Computed values

HSE06 hybrid DFT predicts that ordered Cd0.2Zn0.8Te in #156 has a calculated smallest direct gap of 1.800 eV.
r2SCAN meta-GGA predicts that ZnNiLaSi in #160 has a resistivity at 300 K of 42.5 μΩ cm.
HSE06 hybrid DFT gives BiLa3Sc4O12 in #1 ((001) in-plane biaxial strain of +2%, no out-of-plane cell relaxation) a calculated smallest direct gap of 4.777 eV.
HISS gives AlCoRhZr in #216 (remark: not the ground state) a calculated band gap of 0.00 eV.